{"formula": "Cs2Tb2HfTe6", "sg": "C2/m", "xc": "r²SCAN+rVV10", "distance to the next valence band [eV]": 0.00}
{"formula": "LaIrZn3", "sg": "Cmcm", "xc": "r²SCAN", "nearest neighbours (Ir–Zn) [Å]": 2.52, "nearest neighbours (Zn–Zn) [Å]": 2.56, "nearest neighbours (La–Ir) [Å]": 3.00}